Crystal	Space group	System	Theory	Result
In₂CuPtLa	P4/nmm, tetragonal	-	r²SCAN	hyperbolic bandwidth 0.00 eV; interband ε_2 averaged over 800–2500 nm 33
C₂H₈ClN₅O	P1̄, triclinic	-	r2SCAN+rVV10	ΔH_f -0.34 eV per atom
cesium hexachloroprotactinate(IV)	P3̄m1, trigonal	-	r2SCAN+rVV10	occupation n_5p per Cs atom 6.0; VBM-referenced center of mass of the occupied Cs 5p partial DOS -8.81 eV; occupation n_6d per Pa atom 2.2; occupation n_5f per Pa atom 1.8; VBM-referenced center of mass of the occupied Pa 5f partial DOS -1.66 eV; occupation n_3p per Cl atom 5.4
Ba₂PN₃	P1̄, triclinic	-	r2SCAN with spin–orbit coupling	r2SCAN gap with SOC 2.23 eV
W₃Ta	Immm, orthorhombic	-	r²SCAN	volume 16.3 Å³ per atom
AgYCaSe₃	C2/m, monoclinic	-	r²SCAN	ΔH_f -1.69 eV per atom
OsHg₃F₆	C2/m, monoclinic	189Os Mössbauer spectrum	r2SCAN+rVV10	Os isomer shift relative to a ¹⁸⁹Ir source 0.26 mm/s
KPtF6	R-3	-	r²SCAN	Pt spin moment magnitude (with SOC) 0.26 μB; net spin moment μ_S from a spin-orbit calculation 0.67 μB per formula unit